Relaxed structures from a DFT study of these cases:
- (cyclopentadienyl)indium adsorbed on a full inhibitor layer of butanethiol (bound by BuSH → C4H9S* + ½ H2; 5.9 per nm²) on bare Mo(110)
- the reaction [C4H9S]* + InCp → C5H5* + [C4H9S]In (InCp = (cyclopentadienyl)indium) at a full inhibitor layer of butanethiol (bound by BuSH → C4H9S* + ½ H2; 5.9 per nm²) on bare Mo(110)
- the reaction InCp → In* + C5H5* (InCp = (cyclopentadienyl)indium) at a full inhibitor layer of butanethiol (bound by BuSH → C4H9S* + ½ H2; 5.9 per nm²) on bare Mo(110)
- the reaction InCp → C5H4In* + H* (by C-H scission; InCp = (cyclopentadienyl)indium) at a full inhibitor layer of butanethiol (bound by BuSH → C4H9S* + ½ H2; 5.9 per nm²) on bare Mo(110)
- (cyclopentadienyl)indium adsorbed on a full inhibitor layer of butanethiol (bound by BuSH → C4H9S* + ½ H2; 5.9 per nm²), less one molecule per cell, on bare Mo(110)
- the reaction [C4H9S]* + InCp → C5H5* + [C4H9S]In (InCp = (cyclopentadienyl)indium) at a full inhibitor layer of butanethiol (bound by BuSH → C4H9S* + ½ H2; 5.9 per nm²), less one molecule per cell, on bare Mo(110)
- the reaction InCp → C5H4In* + H* (by C-H scission; InCp = (cyclopentadienyl)indium) at a full inhibitor layer of butanethiol (bound by BuSH → C4H9S* + ½ H2; 5.9 per nm²), less one molecule per cell, on bare Mo(110)

They can include metastable forms and reference structures, such as a clean host or a free molecule. Learned potentials proposed many of the starting structures, and made any amorphous part.

A slab (C37H77InMo88S8), relaxed in r2SCAN+rVV10 with the first 44 atoms held:
211
Lattice="12.9631 0 0 -6.1003 11.8623 0 0 0 30" pbc="T T F"
Mo 6.482 0 6
Mo 9.15 0.539 6
Mo 11.819 1.078 6
Mo 1.525 1.618 6
Mo 4.194 2.157 6
Mo 6.863 2.696 6
Mo 9.532 3.235 6
Mo -0.762 3.774 6
Mo 1.906 4.314 6
Mo 4.575 4.853 6
Mo 7.244 5.392 6
Mo -3.05 5.931 6
Mo -0.381 6.47 6
Mo 2.288 7.01 6
Mo 4.957 7.549 6
Mo 7.625 8.088 6
Mo -2.669 8.627 6
Mo 0 9.166 6
Mo 2.669 9.706 6
Mo 5.338 10.245 6
Mo -4.957 10.784 6
Mo -2.288 11.323 6
Mo 0 0 8.223
Mo 2.669 0.539 8.223
Mo 5.338 1.078 8.223
Mo 8.007 1.618 8.223
Mo 10.676 2.157 8.223
Mo 0.381 2.696 8.223
Mo 3.05 3.235 8.223
Mo 5.719 3.774 8.223
Mo 8.388 4.314 8.223
Mo -1.906 4.853 8.223
Mo 0.763 5.392 8.223
Mo 3.431 5.931 8.223
Mo 6.1 6.47 8.223
Mo 8.769 7.01 8.223
Mo -1.525 7.549 8.223
Mo 1.144 8.088 8.223
Mo 3.813 8.627 8.223
Mo 6.482 9.166 8.223
Mo -3.813 9.706 8.223
Mo -1.144 10.245 8.223
Mo 1.525 10.784 8.223
Mo 4.194 11.323 8.223
Mo 11.8 1.097 10.43
Mo 1.523 1.613 10.445
Mo 6.846 2.704 10.446
Mo 1.889 4.33 10.441
Mo 7.261 5.396 10.43
Mo 2.309 6.993 10.428
Mo 7.616 8.093 10.442
Mo 5.356 10.235 10.439
Mo -2.303 11.339 10.422
Mo 9.135 0.52 10.469
Mo 4.191 2.161 10.458
Mo 9.521 3.221 10.481
Mo -0.778 3.773 10.46
Mo 4.566 4.862 10.451
Mo -3.042 5.953 10.453
Mo -0.38 6.471 10.479
Mo 4.965 7.551 10.459
Mo -2.661 8.62 10.465
Mo 0.002 9.162 10.453
Mo 2.668 9.709 10.469
Mo -4.957 10.785 10.454
Mo 0.413 11.859 10.477
Mo -0.001 0.037 12.617
Mo 5.309 1.067 12.602
Mo 10.693 2.138 12.603
Mo 0.367 2.662 12.603
Mo 3.101 3.258 12.627
Mo 5.748 3.793 12.605
Mo 8.441 4.331 12.61
Mo -1.913 4.831 12.618
Mo 0.806 5.403 12.623
Mo 3.418 5.9 12.632
Mo 6.156 6.504 12.609
Mo 8.778 6.976 12.642
Mo 1.138 8.03 12.58
Mo 3.845 8.627 12.601
Mo 6.488 9.179 12.64
Mo -3.81 9.741 12.593
Mo -1.203 10.267 12.572
Mo 4.209 11.306 12.595
Mo 2.651 0.538 12.653
Mo 7.974 1.625 12.762
Mo -1.529 7.589 12.766
Mo 1.475 10.73 12.769
S 0.072 9.26 14.342
S 8.909 0.109 14.404
S 3.817 1.783 14.394
S -0.395 4.073 14.424
S 4.658 7.112 14.43
S -5.332 10.515 14.431
S 7.233 3.315 14.486
S -2.868 6.724 14.674
H 1.43 5.107 15.579
H -2.719 8.875 15.824
C 0.435 4.805 15.921
H 7.609 5.21 15.884
H 4.578 5.26 15.943
H 5.753 10.447 15.906
H 8.956 4.071 16.006
C 7.866 4.155 16.021
H 8.668 8.103 16.022
H 2.344 8.845 16.046
C 4.308 6.312 16.081
C -3.218 7.929 16.052
C 6.795 10.15 16.056
C 8.843 0.122 16.245
C 3.493 1.63 16.211
H -0.147 5.693 16.183
H 3.229 6.384 16.23
H 6.829 9.066 16.186
C 0.274 9.363 16.184
H 2.476 1.247 16.316
H 1.294 7.5 16.428
H 0.38 10.427 16.402
H 7.832 0.446 16.508
H 10.896 0.687 16.516
H 9.783 2.039 16.508
H 2.875 10.943 16.548
H -1.706 11.576 16.528
H 5.522 1.059 16.562
H 3.532 2.654 16.596
H 0.859 2.836 16.638
C 1.471 8.559 16.646
H -0.666 9.007 16.61
C 4.521 0.743 16.882
C 9.906 1.008 16.862
H 0.532 0.098 17.043
C 0.515 3.794 17.045
H 6.15 6.914 17.012
H 6.156 3.654 17.219
C 5.072 6.966 17.215
H -4.436 10.626 17.226
C -5.505 10.877 17.208
H 7.461 2.488 17.314
C 7.248 3.561 17.271
H 4.819 8.034 17.258
H -1.722 7.134 17.386
C -2.804 7.321 17.379
H -0.485 3.616 17.453
H 9.687 6.336 17.476
H 2.46 4.402 17.714
C 1.467 4.243 18.15
C 1.759 8.748 18.135
H 1.912 9.813 18.347
C 4.418 0.809 18.402
C 9.84 0.957 18.386
H 2.707 8.256 18.373
C 7.769 4.231 18.539
H 1.15 5.218 18.535
H 5.048 5.256 18.52
H 7.561 5.306 18.486
H -4.253 8.437 18.498
H -2.651 9.137 18.533
H 8.861 4.137 18.569
C 4.774 6.316 18.564
C -3.191 8.182 18.576
H 6.785 9.428 18.646
C 6.827 10.518 18.551
H 5.786 10.859 18.569
H 3.437 0.437 18.717
H 8.851 1.294 18.72
H 11.911 1.491 18.709
H 4.461 1.859 18.717
H 3.693 6.335 18.744
H 3.821 11.779 18.723
H 6.506 0.405 18.828
H 10.802 2.855 18.802
H 0.487 7.139 18.835
H -0.615 10.831 18.818
H 1.872 2.265 18.919
H -0.288 8.714 18.879
C 10.919 1.797 19.05
C 0.661 8.199 19.037
C 5.517 0.024 19.101
C 1.557 3.242 19.292
H 6.582 6.975 19.576
H 0.797 0.328 19.656
C 5.497 6.998 19.717
C -5.376 11.103 19.733
H 0.588 3.115 19.781
C 7.17 3.648 19.812
H 6.08 3.728 19.81
H 5.203 8.048 19.79
H -4.358 10.705 19.775
H 7.419 2.588 19.911
C -2.934 7.491 19.909
H 2.279 3.557 20.05
H 9.441 6.572 19.984
H -1.882 7.216 20.016
H 10.89 1.695 20.136
H 0.912 8.3 20.095
H 5.423 0.084 20.188
H 7.54 4.162 20.701
H 5.276 6.518 20.673
H 3.136 8.724 20.746
H 1.365 10.743 20.705
H 7.093 10.874 20.678
H -3.201 8.13 20.753
C 2.349 10.772 21.147
C 3.284 9.708 21.164
C 9.047 0.027 21.779
C 4.459 10.169 21.806
H 8.596 1.001 21.903
H 5.36 9.593 21.964
C 4.251 11.517 22.187
H 11.069 0.293 22.68
In 2.609 10.101 23.651

A slab (C37H77InMo88S8), relaxed in r2SCAN+rVV10 with the first 44 atoms held:
211
Lattice="12.9631 0 0 -6.1003 11.8623 0 0 0 30" pbc="T T F"
Mo 6.482 0 6
Mo 9.15 0.539 6
Mo 11.819 1.078 6
Mo 1.525 1.618 6
Mo 4.194 2.157 6
Mo 6.863 2.696 6
Mo 9.532 3.235 6
Mo -0.762 3.774 6
Mo 1.906 4.314 6
Mo 4.575 4.853 6
Mo 7.244 5.392 6
Mo -3.05 5.931 6
Mo -0.381 6.47 6
Mo 2.288 7.01 6
Mo 4.957 7.549 6
Mo 7.625 8.088 6
Mo -2.669 8.627 6
Mo 0 9.166 6
Mo 2.669 9.706 6
Mo 5.338 10.245 6
Mo -4.957 10.784 6
Mo -2.288 11.323 6
Mo 0 0 8.223
Mo 2.669 0.539 8.223
Mo 5.338 1.078 8.223
Mo 8.007 1.618 8.223
Mo 10.676 2.157 8.223
Mo 0.381 2.696 8.223
Mo 3.05 3.235 8.223
Mo 5.719 3.774 8.223
Mo 8.388 4.314 8.223
Mo -1.906 4.853 8.223
Mo 0.763 5.392 8.223
Mo 3.431 5.931 8.223
Mo 6.1 6.47 8.223
Mo 8.769 7.01 8.223
Mo -1.525 7.549 8.223
Mo 1.144 8.088 8.223
Mo 3.813 8.627 8.223
Mo 6.482 9.166 8.223
Mo -3.813 9.706 8.223
Mo -1.144 10.245 8.223
Mo 1.525 10.784 8.223
Mo 4.194 11.323 8.223
Mo 11.79 1.106 10.409
Mo 1.555 1.606 10.435
Mo 6.852 2.71 10.443
Mo -0.767 3.76 10.43
Mo 1.916 4.325 10.4
Mo 4.557 4.878 10.406
Mo 7.253 5.373 10.442
Mo 9.897 5.925 10.442
Mo -0.392 6.469 10.448
Mo 7.605 8.116 10.443
Mo 5.333 10.228 10.45
Mo -4.957 10.781 10.433
Mo 6.484 0.011 10.453
Mo 9.156 0.552 10.468
Mo 4.191 2.145 10.467
Mo 9.53 3.242 10.547
Mo 2.299 7.019 10.476
Mo 4.968 7.55 10.474
Mo -2.661 8.617 10.455
Mo 0.005 9.161 10.464
Mo 2.657 9.701 10.457
Mo -2.283 11.315 10.494
Mo 12.942 0.028 12.492
Mo 5.721 3.812 12.542
Mo 0.799 5.382 12.497
Mo 8.764 6.951 12.545
Mo 0.41 2.718 12.554
Mo 3.097 3.205 12.595
Mo 6.062 6.506 12.613
Mo -1.5 7.524 12.616
Mo -1.073 10.268 12.619
Mo 1.482 10.731 12.611
Mo 4.197 11.317 12.604
Mo 2.586 0.497 12.743
Mo 5.322 1.024 12.659
Mo 7.973 1.573 12.679
Mo 10.712 2.154 12.744
Mo -1.867 4.882 12.735
Mo 3.415 5.888 12.685
Mo 1.191 8.029 12.73
Mo 3.859 8.638 12.664
Mo 6.585 9.239 12.741
Mo -3.71 9.614 12.679
Mo 8.3 4.344 12.803
S 9.526 0.874 14.406
S -0.942 3.34 14.405
S 5.404 7.956 14.43
S -5.1 10.857 14.355
S 3.616 1.85 14.518
S 6.908 3.159 14.505
H 0.802 5.294 14.459
S 9.493 5.74 14.476
C 1.569 6.135 14.484
S -2.08 9.062 14.505
H 3.357 4.836 14.961
In 2.307 9.618 14.99
C 2.806 5.752 15.16
C 1.057 7.297 15.215
H -0.005 7.511 15.245
H -0.424 10.422 15.636
H 6.193 5.016 15.801
H 8.989 7.546 15.919
C -1.422 10.085 15.93
C 6.201 3.95 16.038
H -2.075 10.96 15.962
H 6.21 11.043 16.023
H 0.5 0.511 16.101
H 1.747 1.937 16.059
C 2.79 2.244 16.15
H 5.164 3.604 16.068
C 8.981 6.468 16.109
C -5.691 11.286 16.062
C 9.113 1.195 16.184
C -1.052 3.347 16.249
H 2.805 3.335 16.189
H 7.948 6.138 16.221
C 5.872 7.891 16.241
H 6.936 8.118 16.225
H 8.065 0.89 16.252
H 9.171 2.277 16.294
C 2.976 6.57 16.272
C 1.931 7.509 16.344
H 10.86 3.51 16.49
H 0.876 4.254 16.538
H -0.448 5.39 16.49
H 5.761 6.833 16.482
H -0.77 2.34 16.569
C -0.157 4.404 16.865
H 11.016 0.657 17.041
H 3.761 6.455 17.004
H 4.064 8.79 17
H 3.728 11.222 16.963
H -3.893 10.72 17.097
C 9.955 0.427 17.177
H 7.976 3.943 17.246
H -2.13 6.487 17.191
H 1.678 8.079 17.229
H -0.678 8.488 17.154
C -1.415 9.296 17.225
H 7.777 9.554 17.238
H 5.492 9.76 17.25
C -4.975 10.627 17.222
H 4.566 1.771 17.265
C 6.929 3.63 17.324
C 9.807 6.134 17.328
C 5.125 8.734 17.255
C 3.479 1.671 17.37
H -2.389 8.816 17.357
H 3.282 0.599 17.453
H 6.942 2.546 17.485
H 9.861 5.051 17.475
H 0.196 11.644 17.579
H 1.046 10.247 18.222
C -0.213 4.39 18.389
H 6.28 5.394 18.369
H -3.911 7.854 18.382
C 0.197 10.916 18.395
H 3.235 3.45 18.547
C 6.282 4.31 18.527
C -1.118 10.152 18.457
H 1.039 0.433 18.569
C 9.546 0.714 18.625
C 3.03 2.378 18.647
H 9.725 2.882 18.555
H 5.231 4.013 18.582
C 9.196 6.784 18.571
H -1.933 10.868 18.598
C -5.397 11.254 18.552
H 6.472 11.292 18.603
H 8.455 0.688 18.699
H 1.942 2.302 18.744
H -1.249 4.502 18.72
H 1.688 5.387 18.704
H 8.194 6.374 18.732
H 0.308 6.47 18.689
H 4.839 7.144 18.676
C 5.273 8.15 18.661
H 0.113 3.409 18.753
H 6.336 8.02 18.895
C 0.644 5.482 19.013
H 11.167 2.053 19.135
C 10.075 2.039 19.155
H -1.127 9.504 19.341
H 0.377 11.455 19.327
H 3.811 11.766 19.263
H 3.549 9.165 19.492
H -1.921 7.014 19.683
C 4.604 9 19.731
H -3.766 10.418 19.719
H 4.789 1.863 19.8
C 6.982 3.98 19.838
H 8.02 4.32 19.826
C -2.924 6.602 19.825
H 7.699 9.5 19.822
H 5.081 9.978 19.813
C -4.854 10.51 19.765
C 3.701 1.826 19.895
H 6.997 2.9 20.011
H 3.422 0.782 20.061
H 0.602 5.45 20.104
H -2.811 5.544 20.078
H 9.755 2.215 20.184
H 6.485 4.449 20.689
H -3.376 7.103 20.683
H 4.655 8.523 20.712
H -5.107 11.025 20.695
H 3.422 2.391 20.787

A slab (C32H72Mo88S8), relaxed in r2SCAN+rVV10 with the first 44 atoms held:
200
Lattice="12.9631 0 0 -6.1003 11.8623 0 0 0 27.5" pbc="T T F"
Mo 6.482 0 6
Mo 9.15 0.539 6
Mo 11.819 1.078 6
Mo 1.525 1.618 6
Mo 4.194 2.157 6
Mo 6.863 2.696 6
Mo 9.532 3.235 6
Mo -0.762 3.774 6
Mo 1.906 4.314 6
Mo 4.575 4.853 6
Mo 7.244 5.392 6
Mo -3.05 5.931 6
Mo -0.381 6.47 6
Mo 2.288 7.01 6
Mo 4.957 7.549 6
Mo 7.625 8.088 6
Mo -2.669 8.627 6
Mo 0 9.166 6
Mo 2.669 9.706 6
Mo 5.338 10.245 6
Mo -4.957 10.784 6
Mo -2.288 11.323 6
Mo 0 0 8.223
Mo 2.669 0.539 8.223
Mo 5.338 1.078 8.223
Mo 8.007 1.618 8.223
Mo 10.676 2.157 8.223
Mo 0.381 2.696 8.223
Mo 3.05 3.235 8.223
Mo 5.719 3.774 8.223
Mo 8.388 4.314 8.223
Mo -1.906 4.853 8.223
Mo 0.763 5.392 8.223
Mo 3.431 5.931 8.223
Mo 6.1 6.47 8.223
Mo 8.769 7.01 8.223
Mo -1.525 7.549 8.223
Mo 1.144 8.088 8.223
Mo 3.813 8.627 8.223
Mo 6.482 9.166 8.223
Mo -3.813 9.706 8.223
Mo -1.144 10.245 8.223
Mo 1.525 10.784 8.223
Mo 4.194 11.323 8.223
Mo 9.147 0.537 10.444
Mo 11.796 1.102 10.424
Mo 6.833 2.718 10.439
Mo 1.883 4.342 10.436
Mo 7.249 5.367 10.441
Mo 9.901 5.95 10.431
Mo -2.656 8.618 10.449
Mo 2.664 9.73 10.42
Mo 5.366 10.219 10.435
Mo -2.305 11.331 10.435
Mo 0.39 11.834 10.432
Mo 1.542 1.612 10.458
Mo 4.182 2.159 10.461
Mo 9.543 3.233 10.471
Mo -0.778 3.766 10.468
Mo 4.543 4.859 10.472
Mo -0.381 6.467 10.46
Mo 2.29 7.022 10.476
Mo 4.979 7.551 10.457
Mo 7.606 8.093 10.454
Mo 0.016 9.169 10.477
Mo -4.95 10.78 10.461
Mo 0 0.002 12.536
Mo 5.312 1.041 12.545
Mo 7.976 1.599 12.531
Mo 0.394 2.7 12.599
Mo 3.047 3.279 12.621
Mo 8.37 4.327 12.643
Mo -1.9 4.822 12.619
Mo 0.827 5.416 12.6
Mo 6.13 6.462 12.582
Mo 8.793 6.959 12.611
Mo 1.16 8.058 12.595
Mo 3.839 8.642 12.554
Mo -3.747 9.684 12.553
Mo -1.092 10.21 12.627
Mo 4.218 11.28 12.56
Mo 10.627 2.104 12.743
Mo 5.761 3.739 12.734
Mo 3.429 5.918 12.664
Mo -1.498 7.529 12.673
Mo 2.645 0.5 12.779
Mo 6.523 9.198 12.799
Mo 1.541 10.791 12.767
S 9.202 0.598 14.336
S 4.049 2.014 14.367
S -1.083 3.431 14.415
S 5.096 7.739 14.362
S -4.982 10.843 14.375
S -2.815 6.706 14.604
S 7.244 3.689 14.733
S 0.178 9.902 14.688
H 6.407 0.316 15.425
H 2.611 7.247 15.389
H 7.581 5.863 15.784
H -1.257 11.454 15.802
H 5.907 5.298 15.927
H -2.47 8.74 15.906
C -0.176 11.304 15.87
H 1.189 0.658 16.033
C 6.954 4.998 16.018
H -4.144 8.151 15.986
H 6.507 11.677 16.023
C 4.366 2.45 16.147
H 4.353 3.541 16.145
H 3.448 5.867 16.062
C 4.546 7.716 16.145
C -3.094 7.854 16.051
C -5.375 11.534 16.055
C 9.273 0.778 16.181
C -1.474 3.846 16.177
H 10.398 3.796 16.236
C 3.25 6.935 16.227
H 5.387 2.114 16.339
H -1.188 4.895 16.266
H 9.902 1.65 16.362
H 4.409 8.767 16.402
H 4.708 11.167 16.437
H 8.258 1.019 16.503
H 0.537 6.82 16.572
H 3.091 10.537 16.58
H 5.357 7.298 16.744
C 3.718 11.396 16.846
H 2.373 2.225 16.897
H 3.36 0.771 17.011
C 3.38 1.859 17.129
H 11.94 1.944 17.106
H 0.299 3.096 17.124
C -0.788 3.007 17.233
H 1.245 5.351 17.237
H -3.868 10.518 17.2
H 9.691 6.124 17.304
C -2.79 7.11 17.339
H 7.514 9.756 17.261
C -4.942 10.728 17.255
H 1.29 10.707 17.327
C 0.255 11.056 17.3
C 7.244 4.418 17.392
C 1.111 6.422 17.416
H -1.713 6.915 17.398
H 6.67 3.492 17.521
H 8.3 4.124 17.452
C 2.455 7.13 17.511
H -0.62 9.11 17.516
H 2.285 8.203 17.662
H 6.34 0.156 17.835
C -0.626 10.07 18.045
H -1.659 10.437 18.01
H 4.172 4.322 18.259
H 0.521 6.544 18.329
H 5.879 5.716 18.438
H 3.022 6.774 18.381
C 3.805 11.556 18.362
H 1.283 0.634 18.463
C 6.913 5.366 18.54
H 7.542 6.257 18.468
C -5.267 11.501 18.531
H 10.566 0.537 18.589
C 3.731 2.214 18.577
C -1.213 3.484 18.623
C -3.243 7.834 18.599
H 8.639 7.997 18.555
H -2.798 8.829 18.635
H 5.237 9.942 18.633
H 6.616 11.67 18.57
H 10.664 3.362 18.723
H 2.506 3.995 18.724
H -1.025 4.561 18.693
H 4.767 1.917 18.778
H 2.82 11.834 18.754
C 3.543 3.693 18.892
H 3.571 9.486 18.965
C 4.296 10.296 19.064
H 3.108 1.616 19.251
H 0.824 9.476 19.543
C -0.192 9.879 19.491
H 0.578 2.862 19.678
H -0.742 1.701 19.774
C -0.507 2.767 19.765
H -3.723 10.685 19.82
C -4.808 10.818 19.811
H 3.792 3.918 19.931
C 7.093 4.704 19.9
H 9.635 6.067 19.852
H -1.8 6.936 19.942
C -2.883 7.064 19.861
H 7.702 9.829 19.918
H 6.403 3.864 20.013
H 8.107 4.312 20.013
H -0.85 9.192 20.027
H -0.197 10.832 20.028
H 4.461 10.47 20.129
H -0.801 3.179 20.733
H 6.911 5.401 20.72
H -5.08 11.407 20.689
H -3.228 7.577 20.762

A slab (C37H77InMo88S8), relaxed in r2SCAN+rVV10 with the first 44 atoms held:
211
Lattice="12.9631 0 0 -6.1003 11.8623 0 0 0 30" pbc="T T F"
Mo 6.482 0 6
Mo 9.15 0.539 6
Mo 11.819 1.078 6
Mo 1.525 1.618 6
Mo 4.194 2.157 6
Mo 6.863 2.696 6
Mo 9.532 3.235 6
Mo -0.762 3.774 6
Mo 1.906 4.314 6
Mo 4.575 4.853 6
Mo 7.244 5.392 6
Mo -3.05 5.931 6
Mo -0.381 6.47 6
Mo 2.288 7.01 6
Mo 4.957 7.549 6
Mo 7.625 8.088 6
Mo -2.669 8.627 6
Mo 0 9.166 6
Mo 2.669 9.706 6
Mo 5.338 10.245 6
Mo -4.957 10.784 6
Mo -2.288 11.323 6
Mo 0 0 8.223
Mo 2.669 0.539 8.223
Mo 5.338 1.078 8.223
Mo 8.007 1.618 8.223
Mo 10.676 2.157 8.223
Mo 0.381 2.696 8.223
Mo 3.05 3.235 8.223
Mo 5.719 3.774 8.223
Mo 8.388 4.314 8.223
Mo -1.906 4.853 8.223
Mo 0.763 5.392 8.223
Mo 3.431 5.931 8.223
Mo 6.1 6.47 8.223
Mo 8.769 7.01 8.223
Mo -1.525 7.549 8.223
Mo 1.144 8.088 8.223
Mo 3.813 8.627 8.223
Mo 6.482 9.166 8.223
Mo -3.813 9.706 8.223
Mo -1.144 10.245 8.223
Mo 1.525 10.784 8.223
Mo 4.194 11.323 8.223
Mo 11.794 1.088 10.423
Mo 1.543 1.595 10.429
Mo 4.201 2.154 10.447
Mo 6.851 2.708 10.447
Mo 9.532 3.226 10.449
Mo -0.775 3.771 10.433
Mo 1.891 4.337 10.427
Mo 4.567 4.846 10.445
Mo 9.891 5.954 10.413
Mo 7.605 8.096 10.445
Mo -2.67 8.635 10.432
Mo 2.677 9.698 10.449
Mo 0.399 11.841 10.433
Mo 9.16 0.538 10.481
Mo 7.232 5.378 10.454
Mo -0.385 6.473 10.466
Mo 2.276 7.008 10.507
Mo 4.966 7.537 10.48
Mo 0.004 9.165 10.472
Mo 5.337 10.234 10.47
Mo -4.943 10.797 10.454
Mo -2.29 11.327 10.455
Mo 0.407 2.653 12.543
Mo 3.042 3.224 12.535
Mo -1.962 4.806 12.54
Mo 5.351 1.078 12.557
Mo 8.026 1.585 12.597
Mo 8.386 4.35 12.611
Mo 6.071 6.467 12.616
Mo 8.791 6.989 12.616
Mo -1.593 7.594 12.623
Mo -3.781 9.711 12.565
Mo 4.208 11.336 12.641
Mo -6.087 11.855 12.571
Mo 10.713 2.187 12.726
Mo 5.736 3.754 12.727
Mo 0.744 5.315 12.739
Mo 3.401 5.902 12.663
Mo 1.225 8.025 12.677
Mo 3.857 8.631 12.66
Mo 6.534 9.192 12.664
Mo -1.095 10.214 12.665
Mo 1.483 10.765 12.655
Mo 2.692 0.531 12.758
H -0.165 6.813 13.46
S 4.136 2.176 14.403
S -0.752 3.781 14.357
S -4.757 11.103 14.423
S 9.465 1.016 14.459
C 1.731 6.141 14.467
S 5.421 7.963 14.466
S -2.833 6.823 14.645
S 7.239 3.905 14.692
S 0.116 10.306 14.797
H 3.406 4.717 14.85
C 2.893 5.623 15.144
In 2.777 9.56 15.198
H 6.367 0.782 15.278
C 1.241 7.183 15.343
H 0.269 7.648 15.266
H 7.488 6.177 15.528
H -2.637 9.003 15.717
H 5.762 9.903 15.825
H 9.717 2.854 15.933
H 7.125 8.769 15.935
C -0.058 11.79 15.876
H 1.466 1.044 15.978
C 7.123 5.246 15.966
H -0.732 5.433 16.011
C 6.039 8.857 15.993
C 1.15 0.006 16.116
H 4.969 0.018 16.054
C 9.473 1.811 16.131
H 5.705 2.539 16.148
C 4.641 2.769 16.12
H 4.546 3.852 16.054
C -0.803 4.351 16.116
C -2.957 8.016 16.059
H 6.063 5.366 16.206
H -4.018 8.059 16.32
H -6.03 11.855 16.282
H 8.429 1.779 16.444
C 3.068 6.277 16.372
H -1.804 4.107 16.48
C 2.057 7.242 16.506
H 1.26 4.042 16.59
H 11.427 1.331 16.88
H 8.997 4.837 16.912
H 1.788 11.544 16.927
C 0.28 3.832 17.031
H -1.071 7.557 16.98
H 3.817 6.037 17.115
H -3.135 11.219 17.074
H 10.21 0.1 17.21
C 10.379 1.184 17.165
H 0.197 2.746 17.164
C 7.934 4.833 17.182
C -2.136 7.513 17.234
C -4.216 11.178 17.244
C 0.729 11.708 17.168
C 5.479 8.339 17.299
H 4.389 8.421 17.283
H -4.481 10.118 17.267
H 4.028 1.176 17.444
C 3.954 2.263 17.365
H 2.89 2.519 17.362
H -2.363 6.456 17.413
H 5.713 7.278 17.412
H 1.844 7.815 17.401
H 7.69 3.798 17.452
H 0.23 9.674 17.64
H 6.777 0.828 17.661
H 7.93 6.763 18.136
H 0.255 5.618 18.213
C 0.295 10.638 18.156
H -2.246 9.364 18.308
H 5.822 10.186 18.334
H 5.732 2.866 18.419
C 0.158 4.54 18.381
C 7.712 5.722 18.399
H 1.792 1.023 18.547
C 10.106 1.812 18.531
H 10.234 2.898 18.459
C -2.383 8.301 18.513
H 7.106 9.01 18.545
C 6.017 9.119 18.492
H -0.715 10.863 18.519
C 4.647 2.902 18.578
H 4.389 3.966 18.616
C -4.58 11.826 18.579
H 6.652 5.691 18.677
H -5.668 11.798 18.688
H 9.05 1.651 18.782
H -0.849 4.377 18.786
H -3.43 8.183 18.817
H 2.205 4.278 19.018
H 2.268 10.291 18.962
H 9.626 5.316 19.331
C 1.267 10.545 19.325
H 12.04 1.484 19.45
C 1.197 4.086 19.392
H -0.417 7.972 19.355
C 10.988 1.265 19.643
H 1.109 3.015 19.592
C 8.564 5.297 19.587
C -1.465 7.874 19.649
H 10.882 0.179 19.73
H -2.851 11.161 19.716
C 5.393 8.669 19.806
H 4.308 8.803 19.787
C -3.94 11.17 19.795
H 1.342 11.503 19.849
H 4.668 1.191 19.899
C 4.322 2.227 19.902
H 8.319 4.278 19.897
H -1.631 6.829 19.92
H -4.27 10.136 19.906
H 5.592 7.61 19.99
H 3.249 2.218 20.098
H 0.967 9.79 20.053
H 1.088 4.611 20.344
H 8.418 5.955 20.447
H -1.622 8.482 20.544
H 10.73 1.704 20.609
H 4.809 2.738 20.735
H 5.787 9.236 20.652
H -4.201 11.706 20.71
